Calculations on the band of the bend of OH bonded to Hf and Si (one mode per cell) at the reacting site after the step Hf-O-H* + HfCl4 → Hf-O-HfCl3* + HCl (earlier: HfCl4 binds at O-H and loses Cl as HCl, then H2O replaces the grafted group's Cl with OH, releasing HCl (three times)) on α-cristobalite SiO2(101) with 4.9 single silanols per nm² (1.6 nm² cell) with r²SCAN+rVV10 (remark: such values missed their lab check in r2SCAN+rVV10; the product may have lower forms) yield a band position (harmonic approximation) of 1115 cm-1 and a harmonic frequency of the deuterated isotopologue (D replacing H) of 871 cm-1.